First-principles data

## LaCo₂GeN (Cmcm)
r2SCAN+DMFT at 600 K with a fixed double counting, paramagnetic results
paramagnetic DMFT band gap: 0.0 eV
largest instantaneous local magnetic moment along one axis from DMFT: 1.50 μ_B
largest persistent on-site moment along one axis in the paramagnetic DMFT solution: 0.34 μ_B

## LaTi₂Ir₂ (I4/mmm)
PBEsol+DMFT at 600 K with a fixed double counting, paramagnetic results
paramagnetic DMFT band gap: 0.0 eV
DFT+DMFT mass enhancement factor: 1.09
DMFT electronic specific heat coefficient per formula unit: 13.4 mJ/(mol K²)
DMFT local moment μ_loc (instantaneous): 1.578 μ_B
DMFT local moment m_loc on long timescales: 0.12 μ_B

## Mn₃Ni₅ (Cmmm)
r2SCAN+DMFT at 600 K with a fixed double counting, paramagnetic results
paramagnetic DMFT band gap: 0.0 eV
DMFT local moment μ_loc (instantaneous): 3.439 μ_B
DMFT local moment m_loc on long timescales: 3.19 μ_B

## D03 Fe3Ga (Fm-3m), double counting: fixed, bands: r2scan, kelvin: 600
r2SCAN+DMFT at 600 K with a fixed double counting, paramagnetic results
paramagnetic DMFT band gap: 0.0 eV
largest persistent on-site moment along one axis in the paramagnetic DMFT solution: 2.32 μ_B
largest instantaneous local magnetic moment along one axis from DMFT: 2.62 μ_B